Simulation summary

Crystal & Symmetry & System & Theory & Remark & Activation energy of diffusion at a fixed vacancy concentration [eV] \\
\hline
TaN & P-62m & Bi migration by the vacancy mechanism, on Ta's site, paired with a vacancy of Ta & optB86b-vdW on r2SCAN geometries & the same calculation in r2SCAN missed its lab check; may not be converged with the cell's size & 4.65 \\
RuTi & No. 221 & Na diffusing by the vacancy mechanism, replacing titanium, with a titanium-site vacancy as its partner & RPBE on r2SCAN geometries & the same calculation in r2SCAN missed its lab check; may not be converged with the cell's size; an upper bound & 2.71 \\
W2C & P-31m & K migration by the vacancy mechanism, on W's site, paired with a vacancy of W & RPBE on r2SCAN geometries & the same calculation in r2SCAN missed its lab check & 2.65 \\
Ta$_2$AlC & No. 194 & Fe diffusing by the vacancy mechanism, replacing aluminum, with an aluminum-site vacancy as its partner & PBEsol on r2SCAN geometries & the same calculation in r2SCAN missed its lab check & 0.91 \\
TiTaN$_2$ & No. 141 & In diffusing by the vacancy mechanism, ordered alloy, substitutional on the N site, paired with a N vacancy & RPBE on r2SCAN geometries & the same calculation in r2SCAN missed its lab check & 1.35 \\
TiSi$_2$ & No. 70 & Sc diffusing by the vacancy mechanism, substitutional on the Ti site, paired with V_Ti, lattice parameters a < b < c & RPBE on r2SCAN geometries & the same calculation in r2SCAN missed its lab check; an upper bound & 3.57 \\
HfC & No. 225 & Ga diffusing by the vacancy mechanism, replacing carbon, with a carbon-site vacancy as its partner & RPBE on r2SCAN geometries & the same calculation in r2SCAN missed its lab check & 2.96 \\
Ni$_2$Al$_3$ & No. 164 & Au diffusing by the vacancy mechanism, replacing nickel, with a nickel-site vacancy as its partner & PBEsol on r2SCAN geometries & the same calculation in r2SCAN missed its lab check; the whole cell distorts, so it may depend on the cell's size; an upper bound & 2.60 \\
ZrC & Fm-3m & Sn migration by the vacancy mechanism, on C's site, paired with a vacancy of C & RPBE on r2SCAN geometries & the same calculation in r2SCAN missed its lab check & 2.71 \\
NbSi2 & P6222 & Cu migration by the vacancy mechanism, on Nb's site, paired with a vacancy of Nb & RPBE on r2SCAN geometries & the same calculation in r2SCAN missed its lab check; an upper bound & 4.19 \\
Ti$_2$CN & No. 141 & Li diffusing by the vacancy mechanism, ordered alloy, substitutional on the Ti site, paired with a Ti vacancy & r2SCAN meta-GGA & this method missed its lab check & 3.83 \\
VN & No. 187 & Fe diffusing by the vacancy mechanism, replacing nitrogen, with a nitrogen-site vacancy as its partner & r2SCAN meta-GGA & this method missed its lab check; an upper bound & 1.92 \\